At the PET-MAD-S 1.6 (machine-learned potential) level, BrLiO₂Po [P2₁/m] shows a min. optical phonon freq. at Γ (imag. as negative) of 67.34 cm^-1.